harmonic transition-state theory on RPBE//rev-vdW-DF2 predicts that the reaction Ru(EtCp)(dmpd)* + O* → Ru(CH3C(CH)CHC(CH2)CH3)(EtCp)* + OH* on Ru(10-15) (dmpd: 2,4-dimethylpentadienyl) (remark: a lower minimum lies just before the saddle) has a log10 of the forward rate constant in s⁻¹ (200 °C, per site at unit coverages) of 5.7, a log10 of the forward rate constant in s⁻¹ (300 °C, per site at unit coverages) of 6.9 and a log10 of the forward rate constant in s⁻¹ (400 °C, per site at unit coverages) of 7.7.

harmonic transition-state theory on optB88-vdW//rev-vdW-DF2 predicts that the surface reaction CH2CCHC(CH2)O_ads → CH2CCHCCH2_ads + O_ads on single-crystal Mo(111) (remark: the same calculation in rev-vdW-DF2 missed its lab check on barriers) has a log10 of the forward rate constant in s⁻¹ (200 °C) of 3.9, a log10 of the forward rate constant in s⁻¹ (300 °C) of 5.6, a log10 of the forward rate constant in s⁻¹ (400 °C) of 6.7 and a log10 of the backward rate constant in s⁻¹ (300 °C, per site at unit coverages) of 0.3.